{"compound": "Cu1 O7 S2", "space_group": "P-1", "method": "r²SCAN shifted to the HSE06 gap", "photon energy at which the direct absorption coefficient reaches 1 μm⁻¹ [eV]": 4.26, "calculated onset energy in excess of the band gap E_g [eV]": 0.01, "photon energy at which the direct absorption coefficient reaches 10 μm⁻¹ [eV]": 4.90, "direct absorption coefficient at 589 nm [per μm]": 0.00, "ideal solar cell efficiency η (thickness L = 0.5 μm, direct absorption) [%]": 0.0}
{"compound": "Cd1 F6 Hg1 Li2", "space_group": "Cm", "method": "r²SCAN shifted to the HSE06 gap", "photon energy at which the direct absorption coefficient reaches 1 μm⁻¹ [eV]": 4.79, "calculated onset energy in excess of the band gap E_g [eV]": 0.31, "photon energy at which the direct absorption coefficient reaches 10 μm⁻¹ [eV]": 5.26, "direct absorption coefficient at 589 nm [per μm]": 0.00, "ideal solar cell efficiency η (thickness L = 0.5 μm, direct absorption) [%]": 0.0}
{"compound": "Ag1 Cl2 Rb1", "space_group": "Cmcm", "method": "r²SCAN+rVV10 shifted to the HSE06 gap", "photon energy at which the direct absorption coefficient reaches 1 μm⁻¹ [eV]": 3.81, "calculated onset energy in excess of the band gap E_g [eV]": 0.20, "photon energy at which the direct absorption coefficient reaches 10 μm⁻¹ [eV]": 5.18, "direct absorption coefficient at 589 nm [per μm]": 0.00, "ideal solar cell efficiency η (thickness L = 0.5 μm, direct absorption) [%]": 0.3}
{"compound": "Ca1 O13 Si3 Y4", "space_group": "P63", "method": "r²SCAN shifted to the HSE06 gap", "photon energy at which the direct absorption coefficient reaches 1 μm⁻¹ [eV]": 7.06, "calculated onset energy in excess of the band gap E_g [eV]": 0.61, "photon energy at which the direct absorption coefficient reaches 10 μm⁻¹ [eV]": 7.39, "direct absorption coefficient at 589 nm [per μm]": 0.00, "ideal solar cell efficiency η (thickness L = 0.5 μm, direct absorption) [%]": 0.0}
{"compound": "C14H17N5", "space_group": "P-1", "method": "r²SCAN+rVV10 shifted to the HSE06 gap", "photon energy at which the direct absorption coefficient reaches 1 μm⁻¹ [eV]": 3.65, "calculated onset energy in excess of the band gap E_g [eV]": 0.00, "photon energy at which the direct absorption coefficient reaches 10 μm⁻¹ [eV]": 3.92, "direct absorption coefficient at 589 nm [per μm]": 0.00, "ideal solar cell efficiency η (thickness L = 0.5 μm, direct absorption) [%]": 0.7}
{"compound": "O8 Tl1 V1 W2", "space_group": "P-3m1", "method": "r²SCAN+U shifted to the HSE06 gap", "photon energy at which the direct absorption coefficient reaches 1 μm⁻¹ [eV]": 4.14, "calculated onset energy in excess of the band gap E_g [eV]": 1.18, "photon energy at which the direct absorption coefficient reaches 10 μm⁻¹ [eV]": 4.63, "direct absorption coefficient at 589 nm [per μm]": 0.00, "ideal solar cell efficiency η (thickness L = 0.5 μm, direct absorption) [%]": 1.0}
{"compound": "KNaAgBr3", "space_group": "P21/m", "method": "r²SCAN+rVV10 shifted to the HSE06 gap", "photon energy at which the direct absorption coefficient reaches 1 μm⁻¹ [eV]": 3.64, "calculated onset energy in excess of the band gap E_g [eV]": 0.05, "photon energy at which the direct absorption coefficient reaches 10 μm⁻¹ [eV]": 4.20, "direct absorption coefficient at 589 nm [per μm]": 0.00, "ideal solar cell efficiency η (thickness L = 0.5 μm, direct absorption) [%]": 0.8}
{"compound": "4H-SiC", "space_group": "P63mc", "method": "r²SCAN shifted to the HSE06 gap", "photon energy at which the direct absorption coefficient reaches 1 μm⁻¹ [eV]": 4.96, "calculated onset energy in excess of the band gap E_g [eV]": 1.82, "photon energy at which the direct absorption coefficient reaches 10 μm⁻¹ [eV]": 5.47, "direct absorption coefficient at 589 nm [per μm]": 0.00, "ideal solar cell efficiency η (thickness L = 0.5 μm, direct absorption) [%]": 0.0}
{"compound": "Ba1 Mn1 O9 Si3", "space_group": "P-6c2", "method": "r²SCAN+U shifted to the HSE06 gap", "photon energy at which the direct absorption coefficient reaches 1 μm⁻¹ [eV]": 4.17, "calculated onset energy in excess of the band gap E_g [eV]": 0.05, "photon energy at which the direct absorption coefficient reaches 10 μm⁻¹ [eV]": 4.49, "direct absorption coefficient at 589 nm [per μm]": 0.00, "ideal solar cell efficiency η (thickness L = 0.5 μm, direct absorption) [%]": 0.0}
{"compound": "CsNiAsO4", "space_group": "R-3", "method": "r²SCAN+U shifted to the HSE06 gap", "photon energy at which the direct absorption coefficient reaches 1 μm⁻¹ [eV]": 5.31, "calculated onset energy in excess of the band gap E_g [eV]": 0.54, "photon energy at which the direct absorption coefficient reaches 10 μm⁻¹ [eV]": 5.54, "direct absorption coefficient at 589 nm [per μm]": 0.00, "ideal solar cell efficiency η (thickness L = 0.5 μm, direct absorption) [%]": 0.0}
{"compound": "Fr2 O3 Sn1", "space_group": "Cmcm", "method": "r²SCAN shifted to the HSE06 gap", "photon energy at which the direct absorption coefficient reaches 1 μm⁻¹ [eV]": 3.96, "calculated onset energy in excess of the band gap E_g [eV]": 0.25, "photon energy at which the direct absorption coefficient reaches 10 μm⁻¹ [eV]": 4.82, "direct absorption coefficient at 589 nm [per μm]": 0.00, "ideal solar cell efficiency η (thickness L = 0.5 μm, direct absorption) [%]": 0.2}
{"compound": "C16H22O10Pb2", "space_group": "P-1", "method": "r²SCAN+rVV10 shifted to the HSE06 gap", "photon energy at which the direct absorption coefficient reaches 1 μm⁻¹ [eV]": 4.55, "calculated onset energy in excess of the band gap E_g [eV]": 0.02, "photon energy at which the direct absorption coefficient reaches 10 μm⁻¹ [eV]": 4.61, "direct absorption coefficient at 589 nm [per μm]": 0.00, "ideal solar cell efficiency η (thickness L = 0.5 μm, direct absorption) [%]": 0.0}
{"compound": "CsKGa2H8", "space_group": "R-3", "method": "r²SCAN shifted to the HSE06 gap", "photon energy at which the direct absorption coefficient reaches 1 μm⁻¹ [eV]": 6.21, "calculated onset energy in excess of the band gap E_g [eV]": 0.22, "photon energy at which the direct absorption coefficient reaches 10 μm⁻¹ [eV]": 6.38, "direct absorption coefficient at 589 nm [per μm]": 0.00, "ideal solar cell efficiency η (thickness L = 0.5 μm, direct absorption) [%]": 0.0}
{"compound": "K2CaGeCl6", "space_group": "R3", "method": "r²SCAN+rVV10 shifted to the HSE06 gap", "photon energy at which the direct absorption coefficient reaches 1 μm⁻¹ [eV]": 4.86, "calculated onset energy in excess of the band gap E_g [eV]": 0.03, "photon energy at which the direct absorption coefficient reaches 10 μm⁻¹ [eV]": 4.95, "direct absorption coefficient at 589 nm [per μm]": 0.00, "ideal solar cell efficiency η (thickness L = 0.5 μm, direct absorption) [%]": 0.0}
{"compound": "Br8 Pb1 Sr3", "space_group": "C222", "method": "r²SCAN+rVV10 shifted to the HSE06 gap", "photon energy at which the direct absorption coefficient reaches 1 μm⁻¹ [eV]": 5.06, "calculated onset energy in excess of the band gap E_g [eV]": 0.17, "photon energy at which the direct absorption coefficient reaches 10 μm⁻¹ [eV]": 5.10, "direct absorption coefficient at 589 nm [per μm]": 0.00, "ideal solar cell efficiency η (thickness L = 0.5 μm, direct absorption) [%]": 0.0}
{"compound": "Ba1 Ni2 O7 Sn2", "space_group": "I4/mmm", "method": "r²SCAN+U shifted to the HSE06 gap", "photon energy at which the direct absorption coefficient reaches 1 μm⁻¹ [eV]": 3.67, "calculated onset energy in excess of the band gap E_g [eV]": 0.68, "photon energy at which the direct absorption coefficient reaches 10 μm⁻¹ [eV]": 5.13, "direct absorption coefficient at 589 nm [per μm]": 0.00, "ideal solar cell efficiency η (thickness L = 0.5 μm, direct absorption) [%]": 0.6}